DFT results

At the r²SCAN ΔSCF on r²SCAN+rVV10 geometries level, a surface Zr atom (bonded to 6 O, and to N of the adsorbate; 1.2 Å below the adsorbate-free surface's top heavy atom) beside the adsorbed product of the step (O)2Zr(NMe2)2* + H2O → (O)2Zr(NMe2)(OH)* + HNMe2 (earlier: Zr(NMe2)4 binds at O-H and loses NMe2 as HNMe2, then the grafted group loses NMe2 as HNMe2 to another O-H) on hydroxylated monoclinic ZrO₂ (1̄11) facet with 4.5 μ-OH groups per nm² (at a coverage of 0.75/nm²) (remark: its lab check passed, but had no case like this; the product may have lower forms; less sure for a transition metal in a compound) shows a Zr 3d5/2 relative binding energy (substrate line set to zero) of 0.00 eV, a ΔBE_initial(Zr 3d5/2) vs. substrate peak of 0.04 eV and a final-state term of ΔE_B(Zr 3d5/2) relative to the substrate peak of -0.04 eV.